Simulation summary

Q: What does r²SCAN+U give for NiZrCl6 in Pnn2, orthorhombic?
A: The net spin moment is 0.00 μB/atom.

Task: estimate the r²SCAN+rVV10 result for LaThI in P63mc, hexagonal.
Answer: rigidity modulus 22 GPa and Young's modulus 57 GPa

Q: What does HSE give for nadorite (PbSbO2Cl)?
A: The calculated energy band gap is 2.84 eV.

Task: estimate the GGA-PBE result for Ti2Ni4Al3 in R-3m, rhombohedral.
Answer: net spin moment 0.00 μB/atom

Q: What does GGA-PBE give for copper(II) sulfide in I41/acd, tetragonal (spin-unpolarized)?
A: The formation energy from the elements is -0.10 eV/atom.
Experiment gives CuS (covellite, P63/mmc) a formation enthalpy of -53.1 kJ/mol (298.15 K).

Task: estimate the r²SCAN+rVV10 result for Pd2S3Br in C2/m, monoclinic.
Answer: calculated energy band gap 0.37 eV

Q: What does GGA-PBE give for Nb2O2F3 in C2/c, monoclinic?
A: The ρ_calc is 4.91 g cm⁻³, the energy relative to competing phases is 5 meV per atom, the E_coh is 6.14 eV/atom and the density of states at the Fermi energy is 0.09 per eV per atom.

Task: estimate the r²SCAN result for TlFeF6 in Fm-3m, cubic.
Answer: formation energy from the elements -2.26 eV/atom

Task: estimate the r²SCAN result for PaGe3 in Pm-3m, cubic.
Answer: formation energy from the elements -0.41 eV/atom

Task: estimate the r²SCAN result for LuCr2Ge2 in I4/mmm, tetragonal.
Answer: largest atom-resolved magnetic moment 3.02 μB, magnetic polarization J 0.00 T, modulus of the electron spin polarization P(EF) 0.0 % and min(E_non-FM) − EFM -306 meV per magnetic atom

Q: What does r²SCAN give for PdBi in P213?
A: The calculated energy band gap is 0.00 eV.
In experiments on PdBi (orthorhombic, Cmc21), the band gap is 0 eV (a metal, no gap).

Task: estimate the GGA-PBE result for Ti2VIr3Ga3 in P63/mcm, hexagonal.
Answer: rigidity modulus 45.6 GPa and Young's modulus 127 GPa

Task: estimate the GGA-PBE result for La2CoH2 in I4/mmm, tetragonal.
Answer: net spin moment 0.00 μB/atom

Task: estimate the r²SCAN result for ZrOs2B in Pm-3m, cubic.
Answer: ρ_calc 14.38 g cm⁻³, energy relative to competing phases 712 meV per atom, E_coh 6.88 eV/atom and density of states at the Fermi energy 0.56 per eV per atom

Q: What does r²SCAN give for Pb2PdGe2O7 in C2/c?
A: The net spin moment is 0.00 μB/atom.

Q: What does r²SCAN give for LiMnF3 in Fddd?
A: The ρ_calc is 3.24 g cm⁻³, the energy relative to competing phases is 53 meV per atom and the E_coh is 4.44 eV/atom.